Computed values

Q: What does DFT (r2SCAN) give for the phosphorus–aluminum complex (P_N–Al_Ga) in hexagonal GaN (net spin moment: 1 μB for charge +1, 0 μB for charge 0) (remark: the pair isn't bound at some charges; one charge would lose its carrier to a band; depends on the cell's size; this method missed its lab check)?
A: The transition level above valence band (+1/0) is -0.08 eV and the transition level below conduction band (+1/0) is 2.44 eV.

Task: estimate the ωB97M-V/SMD//B3LYP-D4 with 12 explicit outer waters result for [Ta(C₆H₁₂NO₃)(OH)₂]⁰(aq) (octahedral, singlet, ligand bound by 3 alcohol O and 1 amine N; ligand, in any protonation state: triethanolamine).
Answer: total intrinsic atomic orbital charge on the outer waters -0.19 e

Task: estimate the r2SCAN+rVV10 result for the reaction Si-H* + Ti(NMe2)4 → Si-Ti(NMe2)3* + HNMe2 (ligand exchange on a hydrogen-ended surface) on H-passivated Si(111) with a single H on every outermost Si atom (simulation cell of area 1.15 nm²) (remark: not checked against measurements).
Answer: adsorption energy before reaction (negative if bound) -0.57 eV and reaction energy (from the separated reactants to the separated products) 0.03 eV

Task: estimate the binary-encounter-Bethe (BEB) theory on G0W0 levels//ωB97X-D3(BJ) result for gaseous AlCl2(OMe) (name: dichloro(methoxo)aluminium) (remark: not checked against measurements).
Answer: electron energy at the peak of the ionization cross section 72 eV

Task: estimate the hybrid DFT (HSE06) result for interstitial Ge near the interface of HfO2/SiO2 on Si0.75Ge0.25(001) strained to Si (0.3 Å into the Si0.75Ge0.25 from interface 4, the lower (001) face of Si0.75Ge0.25 against SiO2, bonded to 3 Ge + 2 Si at charge +2, bonded to 1 Ge + 1 H + 1 Si at charge -1) (remark: one site in one model; one charge is only metastable; the defect moves or rebonds away from this site; this method missed its lab check).
Answer: transition level above valence band of Si0.75Ge0.25 (+2/0) -0.23 eV, transition level below conduction band of Si0.75Ge0.25 (+2/0) 1.14 eV, transition level above valence band of amorphous HfO2 (+2/0) 3.28 eV, transition level below conduction band of amorphous HfO2 (+2/0) 2.28 eV, transition level above valence band of amorphous SiO2 (+2/0) 3.84 eV and transition level below conduction band of amorphous SiO2 (+2/0) 3.63 eV

Task: estimate the PBEsol + Boltzmann transport result for LiIr3 in Imm2 (remark: the same calculation in r2SCAN missed its lab check).
Answer: phonon-limited resistivity at 673 K (along a) 22.4 μΩ cm, phonon-limited resistivity at 673 K (along b) 57.4 μΩ cm, phonon-limited resistivity at 673 K (along c) 41.2 μΩ cm and phonon-limited resistivity at 673 K (averaged over directions) 34.7 μΩ cm

Q: What does hybrid DFT (HSE06) give for interstitial H near the interface of orthorhombic HfO2(100) on amorphous SiO2 (3.5 Å into the orthorhombic HfO2 from interface 1, bonded to 1 O at charge +1, bonded to 3 Hf at charge -1) (remark: one site in one model; the H stays a proton, with its electrons on the stack's own atoms)?
A: The net spin moment (charge state 0) is 1 μB, the length of the H atom's shortest bond, to O (charge state 0) is 1.044 Å, the intrinsic atomic orbital (IAO) charge of the H atom (charge state 0) is 0.24 e and the largest Hirshfeld spin of one atom, on Hf (charge state 0) is 0.19 μB.

Task: estimate the PBEsol on r2SCAN geometries result for In on W's site in amorphous Ni55W45 (mean over sites) (remark: not checked against measurements; a learned potential made the glass; only 1 site gave a value; sites were chosen for an easy hop of the host's atom).
Answer: binding energy to a neighbouring W vacancy (positive if they attract) 0.59 eV

Task: estimate the r2SCAN ΔSCF on r2SCAN+rVV10 geometries result for a Cl atom (in ClH2Si; bonded to Si, and to Zr of the surface) of the adsorbed product of the step O-H* + SiH2Cl2 → O-SiH2Cl* + HCl on hydroxylated m-ZrO₂(1̄11) slab with 4.5 bridge-bonded OH per nm² of surface (adsorbate coverage of 0.75 per nm²) (remark: not checked against measurements; the product may have lower forms).
Answer: core-level Cl 2p3/2 binding-energy shift (relative to Cl bonded to Si in gaseous SiH2Cl2) -3.09 eV, initial-state part of the Cl 2p3/2 shift (relative to Cl bonded to Si in gaseous SiH2Cl2) -1.37 eV and final-state (screening) part of the Cl 2p3/2 shift (relative to Cl bonded to Si in gaseous SiH2Cl2) -1.72 eV

Q: What does ωB97M-V/SMD//B3LYP-D4 give for the aqueous cleavage of the Si-N bond of SiF3-NHSi(CH3)3 (a cluster model of SiCN) by OH⁻ (3 further explicit waters, etchant at 1 mol/L, associative path) (remark: this method missed its lab check; the change with temperature is unreliable; another path, with a much lower barrier, may be taken instead; ωB97M-V's Si-N barriers are far below those from measured etch rates)?
A: The Gibbs energy barrier at 80 °C (largest rise from the reactants or any minimum reached first) is 53.3 kJ/mol and the log10 of the Eyring rate per bond in s⁻¹ (80 °C, 1 mol/L of etchant) is 5.0.

Task: estimate the PBEsol ΔSCF on r2SCAN+rVV10 geometries result for an N atom (bonded to N, and to 3 Al of the surface) of intact adsorbed N2O on Al(111) (clean surface) (adsorbate coverage of 0.91 per nm²) (remark: not checked against measurements; at best metastable, as a reacted form is lower).
Answer: core-level N 1s binding-energy shift (relative to N bonded to N in gaseous N2O, after adding the adsorbate-free surface's work function) -6.21 eV

Q: What does HSE06 ΔSCF give for an Al atom (bonded to 5 O at 1.79 to 2.02 Å; bonded to the added O; 2.6 Å into the amorphous Al2O3 from the interface) at interstitial O (charge +1; spin moment 1 μB; 2.2 Å into the amorphous Al2O3 from the interface) in a stack of a-Al₂O₃/a-InGa₃Zn₂O₈ stack (remark: atoms' shifts narrowly missed their lab check; one small model of the interface; the mean of any spin-split line; includes a wider rearrangement of the stack; the frozen core made Al's shifts 12% off in test molecules)?
A: The core-level Al 2p binding-energy shift (relative to the mean line inside the amorphous Al2O3 without the defect) is 0.17 eV.

Task: estimate the hybrid DFT (HSE06) result for Cd on Si's site in 4H-SiC in P63mc (4H polytype, charge -1, spin 1/2, on the hexagonal site of Si, about C1 symmetry, nucleus: C with 3 Si at 1.84 to 1.85 Å and 1 Cd at 2.22 Å, with the most spin).
Answer: principal ¹³C hyperfine value (smallest in size) -0.65 MHz, principal ¹³C hyperfine value (middle in size) -0.73 MHz, principal ¹³C hyperfine value (largest in size) 128 MHz and core-polarization part of the isotropic ¹³C hyperfine coupling -50.2 MHz

Task: estimate the DFT (r2SCAN) result for an In atom (bonded to 5 O; 2.66 Å from the defect) at interstitial H (charge +1; as a hydroxyl; nearest metals Ga at 2.5 Å, In at 2.7 Å, Zn at 2.7 Å, Zn at 2.7 Å and Zn at 2.9 Å) in amorphous In-Ga-Zn oxide (In:Ga:Zn = 1:1:2) (remark: such values missed their lab check, which had only other elements; a learned potential made the glass).
Answer: quadrupole coupling C_Q of ¹¹⁵In 248 MHz and field-gradient asymmetry η 0.89

Task: estimate the DFT (r2SCAN) result for P_C–H complex near the SiO₂/4H-SiC(112̄0) interface (depth 2.1 Å in 4H-SiC, interface 1) (remark: one site in one model; its depth differs with its charge; not checked against measurements).
Answer: binding energy (positive if bound) relative to a free H atom (charge +1 before and after) 2.05 eV

Q: What does hybrid DFT (HSE06) give for In adsorbed on free-standing monolayer 1T-ZrS₂ (remark: depends on the cell's size; such values missed their lab check)?
A: The transition level above valence band (0/-1) is 2.15 eV, the transition level below conduction band (0/-1) is -0.10 eV and the transition level relative to the vacuum level (0/-1) is -4.96 eV.